DFT results

Formula; Case; Theory; Remark; Transition-state level, with the zero of energy at the separated reactants [eV]; E_a from the adsorbed state [eV]; E_TS(inhibited) − E_TS(uninhibited), each at its best site [eV]; Reaction energy with the products still adsorbed, referenced to the separated reactants [eV]
disordered RuO2 layer on Ru(0001), with 3.8 OH per nm² (a model of ruthenium's native oxide); "reaction MoCl5 → MoCl4* + Cl* at a full inhibitor layer of acetylacetone (enol) (bound by Hacac + OH* → C5H7O2* + H2O; 2.5 per nm²), 1.57 nm² cell"; rev-vdW-DF2//r²SCAN+rVV10; "not checked against measurements; its electronic state is in doubt; one patch of a glass that a learned potential made"; -0.89; 0.68; 0.86; -1.90